Simulation summary

| crystal | symmetry | functional | volume per atom [Å3/atom] |
|---|---|---|---|
| Ta6NiPt | Pm-3 | DFT (PBEsol) | 16.5 |